DFT results

an unsupported 6-cation-layer (111) slab cleaved from ferroelectric o-HfO$_2$ (Pca21) (polar axis c, 1 OH⁻ on the positive face and 1 H⁺ on the negative face, with 2 Al for Hf and 1 O vacancy per 45 Å² cell, dopants in the outermost cation layer at the positive face) was studied in r2SCAN+rVV10 (remark: not checked against measurements; includes a lasting rearrangement of the host), where its mean effective co-ordination number of aluminum equals 3.9, its average bond length d$_{avg}$ at the Al site equals 1.798 angstrom, its avg. Al partial charge (Bader) equals 2.48 e, its Al–Al NN distance equals 2.96 angstrom, its shortest Al–V_O distance equals 3.28 angstrom and its mean bond-vector change far from the dopant atoms equals 0.00 angstrom.